Y3Ir3Al (Cmcm) | r2SCAN | calculated energy gap: 0.00 eV
rubidium calcium cadmium fluoride (Rb$_2$CaCdF$_6$) (P4/mcc) | DD-r2SCANH with spin-orbit coupling | calculated energy gap: 9.99 eV
francium zinc oxide (Fr$_2$ZnO$_2$) (I4/mmm) | HSE06 | calculated energy gap: 2.93 eV
lutetium bismuth oxide (LuBi$_3$O$_6$) (P1) | r2SCAN+U | calculated energy gap: 1.28 eV
silver copper tantalum selenide (AgCu$_2$TaSe$_4$) (P$\bar{4}$2m) | DD-r2SCANH with spin-orbit coupling | calculated energy gap: 2.39 eV
neodymium uranium oxide (NdUO$_4$) (I4$_1$/amd) | HSE06 (remark: 4f levels left out) | calculated energy gap: 2.61 eV
Na$_2$PdPtIn intermetallic (P2/m) | HSE06 | calculated energy gap: 0.00 eV
Al4Nb3O14 (P-1) | HSE06 | calculated energy gap: 4.02 eV
Mg2In4SeS7 (P-1) | r2SCAN+rVV10 | calculated energy gap: 1.29 eV
La$_7$Ti$_8$Sb$_9$O$_{48}$ (P3) | HSE06 | calculated energy gap: 3.54 eV
dysprosium aluminum carbide (DyAl$_3$C$_3$) (Pbca) | r2SCAN+rVV10 (remark: 4f levels left out) | calculated energy gap: 0.13 eV
Bi$_3$SbTe$_2$ (C2/c) | r2SCAN+rVV10 | calculated energy gap: 0.00 eV